Calculated properties

AlH3F(ads) on Ir(111) by r²SCAN+rVV10//rev-vdW-DF2 (remark: the same calculation in rev-vdW-DF2 missed its lab check; a bond is so stretched that an adsorbate may be little more than its pieces) → formation energy w.r.t. Al(s) + HF(g) + H2(g) -5.74 eV
beta-Ga2O3 (C2/m), Pt on Ga's site, octahedral Ga site, charge +1, no free-carrier scattering, 1e20 defects/cm³ by HSE06 (partly with r²SCAN force constants) + T-matrix and Boltzmann transport (remark: the same calculation in r2SCAN missed its lab check on dopants that give free carriers; the defect's scattering is probably a little low; the longest shear waves are probably too slow) → average phonon-defect scattering rate at 1 THz due to force-constant changes only 0.11 ns⁻¹